Simulation summary

Q: What does r²SCAN give for La2AgCu3 (Pmm2)?
A: The formation enthalpy is -0.21 eV atom⁻¹.